According to r2SCAN+DMFT at 600 K with a fixed double counting, paramagnetic, with an assumed rate for phonons, BaMn3 (P63/mmc) (double counting: fixed, bands: r2scan, kelvin: 600) has a resistivity at 600 K by DMFT of 232 μΩ cm and a paramagnet's Seebeck coefficient at 600 K by DMFT of -5 μV/K.
According to Boltzmann equation in r2SCAN, 4H-GaN (temperature: 300) has a mean lattice thermal conductivity at 300 K by the Boltzmann equation in r2SCAN of 176.84 W/(m K), a lattice thermal conductivity in r2SCAN at 300 K in the worst direction of 162.7 W/(m K), a ratio of the best direction's lattice thermal conductivity to the worst's at 300 K by the Boltzmann equation in r2SCAN of 1.13, a mean width of the phonons, as a share of their frequency, at 300 K by the Boltzmann equation in r2SCAN of 0.16 % and a share of the lattice thermal conductivity that is tunnelling between modes at 300 K by the Boltzmann equation in r2SCAN of 0.08 %. When GaN (wurtzite, P63mc) is measured, the thermal conductivity is 2.25 W/(cm K) (300 K).
At the r2SCAN+rVV10 level, monoclinic MgCdZnAs2 (P2_1/m, No. 11) shows a bulk modulus of 64 GPa.
At the DFT (r2SCAN) level, YThB5 (P21/c) shows a bulk modulus of 141 GPa.
At the DD-r2SCANH with spin-orbit coupling level, orthorhombic Cd3Ga2As2Se2S (Imm2, No. 44) shows an excess of the least direct gap over the band gap by DD-r2SCANH of 0.00 eV.
At the r2SCAN+rVV10 level, NaSbSe2 (Fd-3m) shows a net magnetic moment of 0.0 μB per atom.
According to DFT (r2SCAN), LiZr3TaN6 (Ia-3) has a formation energy of -1.4 eV per atom.
At the DFT (r2SCAN) level, triclinic C29H4 (P-1, No. 2) shows a density of 2.04 g/cm³, an energy above competing phases of 34 meV/atom and a cohesive energy of 6.98 eV/atom.